DFT results

compound & space group & system & functional & remark & result & expt. \\
\hline
MgZn5Se6 & P3m1 & - & GGA-PBEsol & - & calculated lowest direct band-gap energy E_dir 1.363 eV & - \\
2H-SnS2 & P-3m1 & +1.5% shear strain between [1-100] and [0001] & r²SCAN+D3(BJ) & - & strain-induced change in total energy 0.150 meV atom⁻¹; shearing stress 0.132 GPa & - \\
hexagonal InGaO3 & P63/mmc & - & HSE & - & calculated band gap 3.25 eV & InGaO3 (β-Ga2O3 type, C2/m): band gap = 3.3 eV (approximate) \\
BiSbS2F2 & Pmn21 & - & r²SCAN+D3(BJ) & - & harmonic mean of the directional hole effective masses 0.734 m_e; frequency of the highest optical mode at Γ in the computed cell 351.4 cm⁻¹ & - \\
VMoC2 & R3m & - & GGA-PBEsol & - & DOS near E_F (about ±0.2 eV) 0.481 states/eV per atom; mean Fermi velocity ⟨v_F⟩ 3.750 10⁵ m/s; isotropic shear modulus μ (Hill approximation) 218.6 GPa; Hill Young's modulus E_H 541.4 GPa; elastic stiffness constant C11 615.9 GPa; elastic stiffness constant C12 163.9 GPa & - \\
GaAl4N2As3 & R3m & - & r²SCAN & - & V/N 17.5 Å^3/atom & - \\
In4AlPAs4 & I-4m2 & - & TASK & - & effective mass of electrons 0.08 m_e & - \\
HfTaTiSi6 & P2 & - & GGA-PBEsol & - & Debye temperature from elastic wave velocities 574.7 K & - \\
Sr2Hg4AlInSi2 & C2 & - & r²SCAN & - & E_f -0.29 eV atom⁻¹ & - \\
Cu3AsTe2Se2 & C2 & - & r²SCAN+D3(BJ)-ATM & - & DOS near E_F (about ±0.2 eV) 0.288 states/eV per atom & - \\
MnRuZn4 & P4/mmm & - & GGA-PBEsol & - & V/N 13.2 Å^3/atom & - \\
Ba2GaTaO6 & Fm-3m & - & optB88-vdW & doubtful & harmonic mean of the directional hole effective masses 1.325 m_e & - \\
AgIn3As2Se2 & P-4m2 & - & PBEsol0 & - & calculated band gap 1.08 eV & - \\
Sc5C & R-3m & - & r²SCAN & - & K_0 67 GPa & - \\
W4Se3S3Te2 & P1 & - & HSE06+D3(BJ) & - & calculated band gap 1.08 eV & - \\
Sc4RuAg3 & P4/mmm & - & GGA-PBEsol & - & elastic stiffness constant C33 119.1 GPa; elastic stiffness constant C44 47.82 GPa; VRH Poisson's ratio 0.343; polycrystalline longitudinal elastic wave velocity v_l 4.716 km s⁻¹; v_t (polycrystal) 2.308 km s⁻¹; Debye temperature from elastic wave velocities 292.2 K & - \\
AgIn2PSe2 & I-4m2 & - & MN15-L & - & harmonic mean of the directional hole effective masses 0.188 m_e & - \\
TiMoSe4 & P-6m2 & - & LDA & - & DOS near E_F (about ±0.2 eV) 0.279 states/eV per atom & - \\
LaBiO2Te & I4mm & - & GGA-PBEsol & - & Debye temperature from elastic wave velocities 246.0 K & - \\
AlB2-type HfB2 & - & uniaxial [1-100] strain of -1% & SOGGA & - & lowest zone-center optical phonon frequency (negative if imaginary) 457.0 cm⁻¹ & - \\
ZnTe & P6422 & -1.2% biaxial strain parallel to (11-20) & LDA & - & lowest zone-center optical phonon frequency (negative if imaginary) 44.32 cm⁻¹ & - \\
NbCu2 & P6/mmm & - & MS-PBEl & - & V/N 13.5 Å^3/atom & - \\
Hf2ScN & P63/mmc & uniaxial [11-20] strain of +1.2% & r²SCAN+SOC & - & DOS near E_F (about ±0.2 eV) 0.767 states/eV per atom & - \\
MgTl2SiS4 & I-42m & - & GLLB-SC & - & harmonic mean of the directional hole effective masses 0.818 m_e & - \\